Computed values

## Co7Ni5 in Pmm2
GAM results
electronic density of states near the Fermi level (within about 0.4 eV): 1.108 states/eV per atom
degree of spin polarisation around E_F: -76.72 %
largest single-site spin moment (m_max): 1.845 μ_B

## (100)-oriented tetragonal SrAgGe3 surface in I4mm, tetragonal, 9.1 Å slab
PBEsol+D3(BJ) results
remark: doubtful
electronic density of states near the Fermi level (within about 0.2 eV): 0.281 states/eV per atom

## MgZrZnSn in P-1
PBEsol results
B_0: 88 GPa

## A15 V3Al, Ru_{Al}, 1 out of 8
BEEF-vdW results
electronic density of states near the Fermi level (within about 0.4 eV): 1.351 states/eV per atom
total magnetic moment per cell: 0.009 μ_B
largest single-site spin moment (m_max): 0.000 μ_B